Computed values

Formula; Case; Theory; Remark; Mean energy of the majority-spin Mn d level in the conduction band above the valence band edge [eV]; Bottom of the majority-spin Mn d level in the conduction band, above the valence band edge [eV]; Majority-spin Mn d band top in the conduction band, referenced to the valence band maximum [eV]; Electron filling of the spin-majority Mn d-derived level in the conduction band [%]; Percentage of the majority-spin Mn d level in the conduction band residing on Mn [%]
4H-SiC (P63mc) with Mn on 6.25% of the C sites (3.0×10²¹ cm⁻³); periodic array of neutral dopants, site beside 4 Si (hexagonal), at the undoped r2SCAN lattice, site symmetry m, no spin-orbit coupling; LAK on r2SCAN geometries; "not checked against measurements; another form is close in energy, and other methods may prefer it"; 3.91; 2.72; 5.74; 0.0; 40